Computed values

a ferroelectric Pca2_1 Hf0.5Zr0.5O2(001) film sandwiched between Mo(110) electrodes under short-circuit conditions (single-domain ordered alloy film of 8 cation planes, atomically sharp contacts to bcc molybdenum strained to match it, P with respect to cubic fluorite, 1/6 additional oxygen per outermost cation at the upper contact, polarized toward that contact) was studied in RPBE on r²SCAN+rVV10 geometries (remark: not checked against measurements), where its out-of-plane electric field in the film (negative if it opposes the polarization) equals -0.6 MV/cm.